DFT results

Within r2SCAN+rVV10 on r2SCAN geometries, an interstitial Sc solute atom in hydrogenated amorphous silicon carbonitride SiCN:H (39% H) (charge +3, Fermi level at mid-gap, mean over cells' lowest sites) (remark: not checked against measurements; the glass is a bond-switching model; the glass settled further in some cells) is found to have a solution energy referenced to bulk Sc of 2.85 eV and a solution energy referenced to the isolated Sc atom of -1.35 eV.

The reaction O-H* + SiMe2(nBu)(NMe2) → O-SiMe2(nBu)* + HNMe2 (SiMe2(nBu)(NMe2) = butyl(dimethylamino)dimethylsilane) on amorphous SiO2 surface bearing 4.1 OH groups per nm² (1.45 nm² cell) was studied in rev-vdW-DF2//r2SCAN+rVV10 (remark: not checked against measurements; one patch of a glass that a learned potential made; the gaseous product is hardly bound there; the slab has a lower form), where its reaction energy to the adsorbed products, relative to the separated reactants equals -1.20 eV.

Within r2SCAN, H interstitial in an amorphous In-Ga mixed oxide (In:Ga = 1:5 by moles of metal) (charge -1, as a hydroxyl whose O is bonded to Ga at 1.87 Å, Ga at 2.14 Å, with the next O 2.04 Å from H) (remark: a learned potential made the glass; this method's wavenumbers just missed their lab check) is found to have an O-H stretching mode frequency (harmonic) of 3656 cm^-1, a bond length d(O-H) of 0.971 angstrom and a Bader net charge on hydrogen of 0.60 e.

An O atom (bonded to 1 In, 1 Ga and 1 Zn; 1.46 Å from the defect) at interstitial H (charge +1; as a hydroxyl; nearest metals Zn at 2.4 Å, Zn at 2.5 Å, Zn at 2.6 Å, Ga at 2.6 Å and In at 2.6 Å) in a-InGaZnO4 (cooling rate 270 K/ps) was studied in r2SCAN (remark: not checked against measurements; a learned potential made the glass; without the cell's charged background, about 0.2 eV higher per unit of positive charge; with the core hole its sign may differ), where its O 1s BE shift (initial state only) vs. mean O BE of the defect-free film equals -0.11 eV and its O 1s BE shift (initial state only, same atom, defective minus pristine) equals 0.41 eV.

Within ωB97X-D3(BJ), gaseous ZrMeF2⁻ (singlet, anion of: difluoro(methyl)zirconium) is found to have a d(Zr–C) of 2.258 angstrom, a centre-to-ligand Zr–F distance of 1.958 angstrom, a smallest C–Zr–F bond angle of 116 degrees, a maximum C–Zr–F valence angle of 120 degrees and a bond angle ∠(F–Zr–F) of 125 degrees.

Within harmonic transition-state theory on optB88-vdW//rev-vdW-DF2, the reaction Al(C2H5)2(Cp)* → Al(C2H5)2* + (Cp)* on Al-terminated Al3Ta(110) (remark: the same calculation in rev-vdW-DF2 missed its lab check on barriers) is found to have a log10(kf/s⁻¹) at 200 °C of 11.1, a log10(kf/s⁻¹) at 300 °C of 11.4, a log10(kf/s⁻¹) at 400 °C of 11.7, a base-10 logarithm of the per-site reverse rate constant in s⁻¹ at 300 °C and unit coverages of 5.5 and a common logarithm of the reaction probability per molecule striking the surface from the gas at 300 °C of 0.0.

the pristine cobalt (0001) substrate was studied in PBEsol on r2SCAN+rVV10 geometries, where its vacuum work function equals 5.10 eV.

Within ωB97M(2)//PBE0-D3(BJ), the gas-phase reaction TaEt → Ta + Et (remark: spin-orbit coupling is treated only roughly) is found to have a BDE at 298 K of 199.2 kJ mol⁻¹.